Computed values

When LiAuAs2 (C2/m, #12) is calculated with DFT-r2SCAN, the hole mass (harmonic mean over directions) is 0.298 m_e.
When Pb3ZnSSe3 (Amm2, #38) is calculated with r2SCAN+rVV10+SOC, the hole mass (harmonic mean over directions) is 0.203 m_e.
We ran BEEF-vdW on Sb4O2S2TeSe (Cm) and found that its hole mass (harmonic mean over directions) is 0.645 m_e and its energy of mixing from Sb2OSSe and Sb2OSTe in the C2/m structure is 2.068 meV/atom.
We ran DFT-PBEsol on ordered Cd0.125Zn0.875Te (P3m1, #156) and found that its hole mass (harmonic mean over directions) is 0.303 m_e, its shear modulus (Hill average) is 21.82 GPa, its Young's modulus (Hill average) is 56.91 GPa, its elastic constant C11 is 78.87 GPa and its elastic constant C12 is 35.81 GPa.